Computed values

clean W(110), reaction [CH2O]* + HfI4 → I* + [CH2O]HfI3* at a full inhibitor layer of trimethoxy(propyl)silane (bound by Si(nPr)(OMe)3 → SiC5H13O2* + CH2O* + ½ H2; 2.0 per nm²), supercell area 1.48 nm², p_gas = 10 Pa by transition-state theory on r2SCAN+rVV10 (remark: not checked against measurements; from a constrained structure, not a true saddle; the product can fall back, so it assumes a further step that takes 1 s; the true top may be higher; with estimated vibrations) → log10 of net reaction events per site per second at 150 °C, disregarding competing reactions -4.9, log10 of net reaction events per site per second at 250 °C, disregarding competing reactions -4.4, log10 of net reaction events per site per second at 350 °C, disregarding competing reactions -5.3
OH-terminated amorphous SiO2 (4.1 OH nm⁻²), reaction [C2H2N3]* + HfCl4 → Cl* + [C2H2N3]HfCl3 at a full inhibitor layer of 1,2,4-triazole (bound by triazole + OH* → C2H2N3* + H2O; 3.4 per nm²), less one molecule per cell,, supercell area 1.45 nm², p_gas = 10 Pa by transition-state theory on ωB97M-V//r2SCAN+rVV10 (remark: not checked against measurements; one patch of a glass that a learned potential made; the slab has a lower form; with estimated vibrations) → log10 of net reaction events per site per second at 150 °C, disregarding competing reactions -6.9, log10 of net reaction events per site per second at 250 °C, disregarding competing reactions -3.1, log10 of net reaction events per site per second at 350 °C, disregarding competing reactions -0.8
amorphous Al2O3 with 7.2 OH per nm², reaction MoCl5 → MoCl4* + Cl* at a full inhibitor layer of dichlorodimethylsilane (bound by SiMe2Cl2 + H* → SiC2H6Cl* + HCl; 3.6 per nm²), less one molecule per cell,, 1.11 nm² cell, gas at 10 Pa by transition-state theory on HSE06-D3(BJ)//r2SCAN+rVV10 (remark: not checked against measurements; in the adsorbed product the ligand only bridges to the surface; one patch of a glass that a learned potential made; the product can fall back, so it assumes a further step that takes 1 s; the slab has a lower form; with estimated vibrations) → log10 of net reaction events per site per second at 250 °C, disregarding competing reactions -12.2, log10 of net reaction events per site per second at 400 °C, disregarding competing reactions -12.6, log10 of net reaction events per site per second at 550 °C, disregarding competing reactions -12.8
OH-terminated amorphous HfO2 (6.7 OH nm⁻²), reaction Hf(NMe2)4 → HfC8H24N4(H)* (in which the surface's O-H bond parts, with what it took from the surface in brackets; Hf(NMe2)4 = tetrakis(dimethylamido)hafnium) at a full inhibitor layer of acetylacetone (enol) (bound by Hacac + OH* → C5H7O2* + H2O; 3.3 per nm²), supercell area 1.19 nm², p_gas = 10 Pa by transition-state theory on rev-vdW-DF2//r2SCAN+rVV10 (remark: not checked against measurements; one patch of a glass that a learned potential made; the product can fall back, so it assumes a further step that takes 1 s; with estimated vibrations) → log10 of net reaction events per site per second at 150 °C, disregarding competing reactions -19.6, log10 of net reaction events per site per second at 250 °C, disregarding competing reactions -19.9, log10 of net reaction events per site per second at 350 °C, disregarding competing reactions -20.0